DFT results

Crystal  System  Functional  Remark  Lowest barrier for a single hop [eV]
additional vanadium atom in the amorphous Ru72B28 matrix  relaxed from the largest voids, mean over sites  r2SCAN  this method missed its lab check; a learned potential made the glass; single hops understate the barrier to diffusion  1.66